Calculated properties

At the rev-vdW-DF2 level, an ordered monolayer of the phosphonic acid C6H7O3P (R-PO(OH)2 → RPO3* + H2, R = phenyl) on bare Cu(111) substrate (remark: not checked against measurements; a small difference, which magnifies errors) shows a reaction energy ΔE_r per molecule inserted into the monolayer (from 3.64 to 4.55 molecules/nm², negative if downhill) of -3.1 eV.